HZO (HfZrO₄) in Pc, N interstitial, spin-1/2 center of approximate C1 symmetry in the +2 charge state, polar o-phase, Hf and Zr ordered on alternate (001) planes; HSE06 hybrid DFT; integrated spin density summed over all Hf sites 0.03 electrons; integrated spin density summed over all N sites 0.58 electrons; integrated spin density summed over all O sites 0.39 electrons; integrated spin density summed over all Zr sites 0.00 electrons
hafnon (hafnium silicate), vacancy–N defect pair (Va(O)–N(O)), charge state 0, total spin 1/2, point group approx. Cs; r²SCAN on HSE06 geometries (remark: this charge is never the stable one); integrated spin density summed over all Hf sites 0.18 electrons; integrated spin density summed over all N sites 0.12 electrons; integrated spin density summed over all O sites 0.25 electrons; integrated spin density summed over all Si sites 0.46 electrons
monoclinic HfO2 in P21/c, interstitial Li, charge 0, spin 1/2, about C1 symmetry; PBEsol on HSE06 geometries (remark: this charge is never the stable one); integrated spin density summed over all Hf sites 0.62 electrons; integrated spin density summed over all Li sites 0.01 electrons; integrated spin density summed over all O sites 0.37 electrons